Calculated properties

- ScAgCrWO8 (I-4m2): r2SCAN enthalpy of mixing ΔH$_{mix}$ from the I-4m2 end members ScAgCr$_2$O$_8$ and ScAgW$_2$O$_8$ 40.45 meV atom⁻¹
- L12 ZrAl$_3$, Nb-for-Zr substitution (NbZr), on 1 of 8 sublattice sites: PBEsol energy of substitution 0.96 eV
- BaZnO2 (Pna21), (100) surface, 12.6 Å film: HSE06 conduction band minimum below the vacuum level 0.71 eV
- Y$_3$Cu$_2$In$_3$ (P31m, No. 157), neutral In-on-Cu antisite (InCu), 24-atom simulation cell: WC electronic density of states near the Fermi level (within about 0.4 eV) 0.628 states/eV per atom